Q: What does DFT-LDA give for MnTiAsSb (space group P3m1)?
A: The electronic density of states near the Fermi level (within about 0.2 eV) is 0.689 states/eV per atom, the average Fermi velocity is 3.316 10⁵ m/s, the near-E_F spin polarization is 9.27 % and the maximum local spin moment is 3.503 Bohr magnetons.

Q: What does DFT-LDA give for intermetallic ThPd (space group Pnma)?
A: The electronic density of states near the Fermi level (within about 0.2 eV) is 0.892 states/eV per atom.

Q: What does GGA-PBE give for intermetallic Y6AuCd (space group Pm-3) (at 6 GPa)?
A: The electronic density of states near the Fermi level (within about 0.2 eV) is 1.402 states/eV per atom.

Task: estimate the PBE+D3(BJ) result for PtSe2 (space group P-3m1) (on the lattice of PtS2).
Answer: electronic density of states near the Fermi level (within about 0.2 eV) 0.286 states/eV per atom and average Fermi velocity 5.417 10⁵ m/s

Task: estimate the r²SCAN result for FeBiO3 (space group Pm-3m).
Answer: electronic density of states near the Fermi level (within about 0.2 eV) 0.402 states/eV per atom, near-E_F spin polarization -43.31 % and maximum local spin moment 3.359 Bohr magnetons
Experimentally, FeBiO3 (R3c) has an ordered moment of 3.8 μB (for Fe, approximate).

Q: What does GGA-PBEsol give for intermetallic Au3Zn (space group Pm-3m)?
A: The electronic density of states near the Fermi level (within about 0.2 eV) is 0.320 states/eV per atom, the average Fermi velocity is 9.726 10⁵ m/s, the Voigt–Reuss–Hill shear modulus is 22.04 GPa, the Hill-averaged Young's modulus is 63.19 GPa, the elastic tensor component C11 is 176.7 GPa and the elastic tensor component C12 is 150.3 GPa.

Q: What does r²SCAN+D3(BJ) give for Ca2N (space group R-3m)?
A: The electronic density of states near the Fermi level (within about 0.2 eV) is 0.283 states/eV per atom and the average Fermi velocity is 4.882 10⁵ m/s.

Task: estimate the LAK result for the potassium tin bismuth fluoride KSn2BiF2 (space group P-6m2) (at 2 GPa).
Answer: electronic density of states near the Fermi level (within about 0.2 eV) 0.324 states/eV per atom

Task: estimate the GGA-PBEsol result for B2 ZrCo.
Answer: electronic density of states near the Fermi level (within about 0.2 eV) 1.162 states/eV per atom, average Fermi velocity 3.848 10⁵ m/s, near-E_F spin polarization -10.95 % and maximum local spin moment 0.476 Bohr magnetons

Task: estimate the PBE+D3(BJ) result for Tl (space group Fm-3m).
Answer: electronic density of states near the Fermi level (within about 0.2 eV) 0.601 states/eV per atom, unscreened plasma energy averaged over polarisation directions 8.944 eV and (ρλ)_avg over directions 7.988 10⁻¹⁶ Ω m²

Task: estimate the GGA-PBEsol result for rock-salt ScN (+1.5% uniaxial strain along [001], other dimensions held).
Answer: electronic density of states near the Fermi level (within about 0.2 eV) 0.029 states/eV per atom, energy relative to the unstrained structure 2.977 meV per atom and longitudinal stress in uniaxial tension (+) or compression (−) 5.833 GPa

Q: What does GGA-PBEsol give for the platinum lead silicide Pt2PbSi (space group Pmc21)?
A: The electronic density of states near the Fermi level (within about 0.2 eV) is 0.429 states/eV per atom.

Task: estimate the TPSS result for HfZrVN3 (space group Imm2).
Answer: electronic density of states near the Fermi level (within about 0.2 eV) 0.364 states/eV per atom, near-E_F spin polarization 11.36 % and maximum local spin moment 1.417 Bohr magnetons

Task: estimate the PBE+rVV10L result for the niobium platinum sulfide NbPtS4 (space group P2/m) (on the lattice of VPtS4).
Answer: electronic density of states near the Fermi level (within about 0.2 eV) 0.626 states/eV per atom

Task: estimate the DFT-LDA result for TiNbCu4 (space group F-43m).
Answer: electronic density of states near the Fermi level (within about 0.2 eV) 1.317 states/eV per atom, near-E_F spin polarization 13.35 % and maximum local spin moment 0.855 Bohr magnetons

Q: What does GGA-PBE give for the hafnium zirconium titanium nitride HfZr2TiN4 (space group Pmm2) (-1% biaxial strain in the (001) plane)?
A: The electronic density of states near the Fermi level (within about 0.2 eV) is 0.271 states/eV per atom.

Task: estimate the WC result for InW3 (space group Fm-3m).
Answer: electronic density of states near the Fermi level (within about 0.2 eV) 0.786 states/eV per atom and average Fermi velocity 4.051 10⁵ m/s

Task: estimate the RPBE result for anti-NiAs-type NbN.
Answer: electronic density of states near the Fermi level (within about 0.2 eV) 0.314 states/eV per atom and average Fermi velocity 4.202 10⁵ m/s

Q: What does revPBE give for a sheet of VOBr (+2% biaxial strain in its plane)?
A: The electronic density of states near the Fermi level (within about 0.2 eV) is 0.820 states/eV per atom, the near-E_F spin polarization is 100 %, the maximum local spin moment is 1.966 Bohr magnetons, the energy relative to the unstrained structure is 5.826 meV per atom and the mean in-plane 2D stress (positive = tensile) is 1.918 N/m.

Q: What does SCAN give for the tungsten nitride WN (space group P63mc)?
A: The electronic density of states near the Fermi level (within about 0.2 eV) is 0.671 states/eV per atom.

Task: estimate the GGA-PBE result for the tungsten molybdenum nitride WMoN2 (space group P3m1) (+1% uniaxial strain along [11-20]).
Answer: electronic density of states near the Fermi level (within about 0.2 eV) 0.683 states/eV per atom, energy relative to the unstrained structure 0.782 meV per atom and longitudinal stress in uniaxial tension (+) or compression (−) 2.142 GPa

Q: What does r²SCAN give for Ni3Au3Sn2 (space group Amm2) (on the lattice of Ni3Cu3Sn2)?
A: The electronic density of states near the Fermi level (within about 0.2 eV) is 0.454 states/eV per atom.

Task: estimate the r²SCAN result for B2 LaMg (space group Pm-3m).
Answer: electronic density of states near the Fermi level (within about 0.2 eV) 1.016 states/eV per atom and average Fermi velocity 3.471 10⁵ m/s

Q: What does GGA-PBEsol give for HfNb (space group C2/m)?
A: The electronic density of states near the Fermi level (within about 0.2 eV) is 1.305 states/eV per atom.

Task: estimate the LAK result for Sn2HfRuO6 (space group C2/m).
Answer: electronic density of states near the Fermi level (within about 0.2 eV) 0.165 states/eV per atom, near-E_F spin polarization -99.27 % and maximum local spin moment 1.400 Bohr magnetons

Task: estimate the GGA-PBE result for In3Ga (space group Fm-3m) (remark: doubtful: the k-mesh, or the interpolation on it, may be too coarse).
Answer: electronic density of states near the Fermi level (within about 0.2 eV) 0.475 states/eV per atom and average Fermi velocity 9.235 10⁵ m/s

Q: What does PBE+D3(BJ) give for AlB3N2P2 (space group P3m1) (-1.2% biaxial strain in the (0001) plane)?
A: The electronic density of states near the Fermi level (within about 0.2 eV) is 0.162 states/eV per atom and the ⟨σ_∥⟩ (tension positive) is -7.878 GPa.

Task: estimate the vdW-DF-cx result for intermetallic AgCuAu2Sn2 (space group Immm) (+2% biaxial strain in the (010) plane, other dimensions held) (remark: doubtful: it relaxed to a cell whose proportions differ from the given one's by over 8%).
Answer: electronic density of states near the Fermi level (within about 0.2 eV) 0.337 states/eV per atom, energy relative to the unstrained structure 10.08 meV per atom and ⟨σ_∥⟩ (tension positive) 3.991 GPa

Task: estimate the GFN1-xTB (tight binding) result for SnGe2Si5 (space group P3m1) (-1.6% biaxial strain in the (0001) plane).
Answer: electronic density of states near the Fermi level (within about 0.2 eV) 0.134 states/eV per atom, energy relative to the unstrained structure 5.852 meV per atom and ⟨σ_∥⟩ (tension positive) -2.470 GPa

Q: What does rVV10 give for CrNbS4 (space group P-6m2) (remark: doubtful)?
A: The electronic density of states near the Fermi level (within about 0.2 eV) is 0.496 states/eV per atom.

Q: What does WC give for intermetallic Fe7Pt (space group Im-3m)?
A: The electronic density of states near the Fermi level (within about 0.2 eV) is 0.898 states/eV per atom, the near-E_F spin polarization is 7.99 % and the maximum local spin moment is 2.487 Bohr magnetons.

Q: What does PW91 give for CoCuAl2 (space group P4/mmm) (at 5 GPa)?
A: The electronic density of states near the Fermi level (within about 0.2 eV) is 0.394 states/eV per atom, the average Fermi velocity is 5.392 10⁵ m/s, the near-E_F spin polarization is 1.97 % and the maximum local spin moment is 0.448 Bohr magnetons.